Simulation summary

Task: estimate the HSE06 on r²SCAN geometries result for B on C's site at the Si core of the Lomer edge dislocation in SiC (space group F-43m) (Burgers vector 1/2⟨110⟩, line along ⟨110⟩, glide plane (001), core structure: 5/7 ring, one defect per 12.3 Å of line) (remark: the same calculation in r2SCAN missed its lab check in Si; the crystal between the cell's cores is strongly sheared).
Answer: binding energy to the dislocation (positive if they attract, charge -1) 1.67 eV, binding energy to the dislocation (positive if they attract, charge +1) 2.32 eV and binding energy to the dislocation (positive if they attract, charge 0) 2.02 eV

Q: What does ωB97X-D3(BJ) give for gaseous Mo(N(CH3)2)Cp2Cl?
A: The dipole moment is 5.21 D.

Task: estimate the DD-PBE0 on HSE06 geometries result for P on Si's site next to Y on Zr's site in ZrSiO4 (space group I41/amd) (charge +1, spin 1/2, about Cs symmetry, nucleus: Zr with 8 O at 2.06 to 2.28 Å, 2.28 Å from the atom with the most spin).
Answer: quadrupole coupling eQVzz/h of ⁹¹Zr -25.1 MHz and net spin on the atom (in its Voronoi cell) -0.009 electrons

Q: What does DFT-r2SCAN give for P substituting for O in normal spinel magnesium aluminum oxide (remark: the spin is unsure)?
A: The unpaired electrons (charge +3) is 0.0, the unpaired electrons (charge +1) is 2, the unpaired electrons (charge 0) is 1, the unpaired electrons (charge -1) is 0.0, the local moment on the P atom (charge +1, in its PAW sphere) is 0.70 μB and the local moment on the P atom (charge 0, in its PAW sphere) is 0.34 μB.

Q: What does r²SCAN on HSE06 geometries give for a pair made of Sr substituting for Hf and Ta substituting for Hf in ferroelectric orthorhombic hafnia (charge 0, spin 1/2, about C1 symmetry, nucleus: Ta with 7 O at 1.85 to 2.27 Å, part of the defect, 3.71 Å from the atom with the most spin) (remark: transition-metal guests' couplings missed their lab check; this charge is never the stable one; the electron may be partly the host's own; the isotropic part lacks core polarization; in a test radical the isotropic part was over 25% off the all-electron value)?
A: The axial ¹⁸¹Ta hyperfine coupling b (A∥ = a + 2b) is 0.12 MHz.

Task: estimate the rev-vdW-DF2 result for the band of the symmetric C-H stretch of CH3 bonded to N (4 modes per cell) at the reacting site after the step O-Mo(NMe2)3* → O-MoH(NMe2)2* + MeN=CH2 (earlier: Mo(NMe2)4 binds at O-H and loses NMe2 as HNMe2) on α-cristobalite SiO2(101) with 4.9 single silanols per nm² (1.6 nm² cell) (remark: the product may have lower forms).
Answer: mean length of the stretching bonds 1.106 Å

Task: estimate the r²SCAN+rVV10 result for NbN (100) surface, bare before adsorption, with 20.6 × 10¹⁴ H atoms/cm² adsorbed (0.78 nm² cell) (remark: a rebuilt layer, which a real surface needn't reach; from a provisional projection).
Answer: mean ICOHP of the intact back bonds to Nb before the modification (lifted surface N bonded to 3 H of the added atoms) -3.66 eV and mean ICOHP of the intact back bonds to Nb after the modification (lifted surface N bonded to 3 H of the added atoms) -2.75 eV

Task: estimate the r²SCAN+rVV10 result for the reaction Mg-O + NH3 → Mg-NH2 + H-O of one molecule with one Mg-O bond in MgSiO₃ in non-crystalline form (at one 2.09 Å bond picked as typical, with the attacked Mg bonded to 5 O, and the leaving O to 1 Si and 3 Mg at angles of 91°, 95° and 104° to the bond, in the product) (remark: a learned potential made the glass; other bonds change too).
Answer: distance from the attacked Mg to the leaving O 3.25 Å, distance from the attacked Mg to the molecule's N 2.12 Å, distance from the molecule's N to the transferred H 3.38 Å and distance from the leaving O to the transferred H 0.99 Å